formula, system, theory, remark, result
reaction Al(N(CH3)2)(CH3O)* → Al(CH3O)* + N(CH3)2* on Al-terminated D023-ZrAl3(110), -, r2SCAN+rVV10//rev-vdW-DF2, the same calculation in rev-vdW-DF2 missed its lab check, energy barrier for the surface reaction from the adsorbed initial state 1.00 eV
formation of cyclo[C(CH2CH3)CH2CH2CHCH]* and H* from cyclo[C(CH2CH3)CH2CH2CH2CH]* on the CoSi2(110) facet with Co/Si termination, -, RPBE//rev-vdW-DF2, "the reactant is unbound in this method, so this means little", energy barrier for the surface reaction from the adsorbed initial state 0.83 eV
reaction (Cp)* → CHCHCHCHCH* on Si-terminated Mo5Si3(110), -, rev-vdW-DF2, this method missed its lab check, energy barrier for the surface reaction from the adsorbed initial state 0.64 eV
reaction Ir(Me-amd)(CO)2* → Ir(CO)2* + Me-amd* on Ir(111) precovered with 6.2 CH3 per nm², "1.61 nm² cell, Me-amd: N,N'-dimethylacetamidinate", RPBE//rev-vdW-DF2, "a lower path may have been missed; the saddle is mainly another motion than the bond's breaking; the reactant is unbound in this method, so this means little", energy barrier for the surface reaction from the adsorbed initial state 1.94 eV
the reaction HCOOH* → HCOO* + H* on Mo(321) precovered with 3.0 (CH3)3CN per nm², 1.67 nm² cell, RPBE//rev-vdW-DF2, the layer rearranges into a lower form than its reference; the layer has a lower arrangement that the search missed; counts from the reactant's rearranged layer; the search may have missed a lower arrangement of the layer, energy barrier for the surface reaction from the adsorbed initial state 0.82 eV
surface reaction MoOCl_ads → MoO_ads + Cl_ads on tetragonal MoSi2(110) terminated by both Mo and Si atoms, -, rev-vdW-DF2, this method missed its lab check, energy barrier for the surface reaction from the adsorbed initial state 1.85 eV
reaction AlH(CH3)2* → Al(CH3)2* + H* on Al-terminated γ-TiAl(110) precovered with 4.4 N(CH3)2 per nm², 1.37 nm² cell, r2SCAN+rVV10//rev-vdW-DF2, "the same calculation in rev-vdW-DF2 missed its lab check on clean surfaces' barriers; the layer rearranges into a higher form than its reference, and a lower one may exist; an adsorbed state may be short-lived; the slab's lower magnetic state isn't used", energy barrier for the surface reaction from the adsorbed initial state 0.02 eV
the reaction Rh(CH2CHCHCH2)(Cp)* → Rh(CH2CHCHCH2)* + (Cp)* on Rh(211) precovered with 1.7 (Cp) per nm², 1.78 nm² cell, optB88-vdW//rev-vdW-DF2, "the same calculation in rev-vdW-DF2 missed its lab check on clean surfaces' barriers; the layer rearranges into a higher form than its reference, and a lower one may exist; the search may have missed a lower arrangement of the layer", "energy barrier for the surface reaction from the adsorbed initial state 0.18 eV; apparent activation barrier, referenced to the gas-phase reactant -2.54 eV"